{"compound": "Pt2Cu3", "space_group": "R-3m", "method": "SevenNet-l3i5 (machine-learned potential)", "VRH shear modulus G [GPa]": 61.08, "E_VRH [GPa]": 165.3, "elastic stiffness c11 [GPa]": 309.4, "elastic stiffness c12 [GPa]": 160.0, "elastic stiffness c13 [GPa]": 122.1, "elastic stiffness c33 [GPa]": 274.1}
{"compound": "TlAuI2", "space_group": "C2/m", "method": "GGA-PBEsol", "enthalpy of formation [eV atom⁻¹]": -0.4}